Simulation summary

With r2SCAN, we obtain for amorphous B2Hf2O7 on GaP (remark: a learned potential made the glass; this method failed its lab check) an insulator density of 5.603 g/cm^3 and an ε_inf (insulator) of 3.046.
With r2SCAN, we obtain for ML WS2 with an a-Mg0.7B0.3O1.15 overlayer (remark: a learned potential made the glass; this method failed its lab check) an insulator density of 2.646 g/cm^3 and an ε_inf (insulator) of 2.566.
With r2SCAN, we obtain for amorphous Be1O0.61N0.26 on 4H-SiC (remark: a learned potential made the glass) an insulator density of 2.335 g/cm^3 and an ε_inf (insulator) of 3.076.
With r2SCAN, we obtain for ML WSe2 with an a-SiO2 overlayer (remark: a learned potential made the glass; this method failed its lab check) an insulator density of 2.308 g/cm^3 and an ε_inf (insulator) of 2.179.
Calculations on amorphous Lu0.9Si0.1O1.55 on GaN with r2SCAN (remark: a learned potential made the glass) yield an insulator density of 8.596 g/cm^3 and an ε_inf (insulator) of 3.506.
With r2SCAN, we obtain for AlGaAs2 with an a-Ta0.6La0.4O2.1 overlayer (remark: a learned potential made the glass; this method failed its lab check) an insulator density of 6.971 g/cm^3 and an ε_inf (insulator) of 3.985.
With r2SCAN, we obtain for GaN with an a-Sm0.6Ti0.4O1.7 overlayer (remark: a learned potential made the glass) an insulator density of 5.736 g/cm^3 and an ε_inf (insulator) of 4.145.
Calculations on GaP with an a-Hf0.7B0.3O1.85 overlayer with r2SCAN (remark: a learned potential made the glass; this method failed its lab check) yield an insulator density of 7.058 g/cm^3 and an ε_inf (insulator) of 3.530.
Calculations on amorphous ZrO2 on InGaP2 with r2SCAN (remark: a learned potential made the glass; this method failed its lab check) yield an insulator density of 5.262 g/cm^3 and an ε_inf (insulator) of 4.525.
With r2SCAN, we obtain for amorphous Ti0.6La0.4O1.31N0.33 on 4H-SiC (remark: a learned potential made the glass) an insulator density of 4.789 g/cm^3 and an ε_inf (insulator) of 5.083.
With r2SCAN, we obtain for GaN with an a-Ti0.6Hf0.4O2 overlayer (remark: a learned potential made the glass) an insulator density of 5.607 g/cm^3 and an ε_inf (insulator) of 4.509.
Calculations on GaN with an a-Ta0.6Y0.4O2.1 overlayer with r2SCAN (remark: a learned potential made the glass) yield an insulator density of 6.643 g/cm^3 and an ε_inf (insulator) of 3.876.